Simulation summary

## Ir2Ti2Y [#69]
HISS results
mean density of states in a window of roughly ±0.4 eV centred on E_F: 0.676 states/eV per atom

## Ba2RbO6At [#148]
BEEF-vdW results
remark: without LO-TO splitting
highest-frequency Γ mode without LO–TO splitting: 602 cm⁻¹

## Zn2CaPI3 [#6]
GW (G0W0 from HSE06) results
calculated VBM–CBM gap: 4.08 eV

## open-framework Si (Si24) [Cmcm], +2.25% shear strain between [010] and [001]
SevenNet-0 (machine-learned potential) results
lowest optical-branch frequency at the BZ center (negative for an imaginary mode): 52.98 cm⁻¹

## fluorite-type cobalt disilicide [#225]
PBEsol results
mean density of states in a window of roughly ±0.2 eV centred on E_F: 0.343 states/eV per atom
⟨v_F⟩: 7.513 10⁵ m/s
ħω_p (directional average): 6.443 eV
direction-averaged ρλ: 9.286 10⁻¹⁶ Ω m²
experimental value: plasma energy = 5.8 eV (optical)

## Li3FrS2 [#164]
HSE06 results
calculated VBM–CBM gap: 3.52 eV

## MgZn5CdSe7 [Cm]
HSE06 results
lowest optical-branch frequency at the BZ center (negative for an imaginary mode): 35.36 cm⁻¹

## Bi3GaAl2Rb3H3 [#146], +1% uniaxial strain along [1-100]
PBEsol results
cell volume per atom: 27.4 A^3/atom

## B2AsSb [#160]
r²SCAN results
remark: without LO-TO splitting
highest-frequency Γ mode without LO–TO splitting: 676 cm⁻¹

## In3AlAs2Sb2 [Cmm2], +1% uniaxial strain along [010]
HSE06 results
cell volume per atom: 30.3 A^3/atom

## ordered ZrIn0.5Ga0.5 [#123]
HSE06 results
Debye temperature from elastic wave velocities: 337.7 K

## PtK4P2S8 [#2]
r²SCAN results
remark: without LO-TO splitting
highest-frequency Γ mode without LO–TO splitting: 599 cm⁻¹

## Ti2Ru2CN [#6]
HSE06 results
calculated VBM–CBM gap: 0.00 eV

## GaCuPdBa [#160], +1.5% biaxial strain in the (0001) plane
r²SCAN results
cell volume per atom: 23.9 A^3/atom

## ScInAg2Se3S [#1]
r²SCAN results
calculated VBM–CBM gap: 1.62 eV

## α-aluminum, +3.38% shear strain between [001] and [110]
PBEsol results
intrinsic resistivity at 300 K: 2.4 micro-ohm cm
experimental value: unstrained Al (fcc, Fm-3m): resistivity = 2.6 μΩ cm (273 K)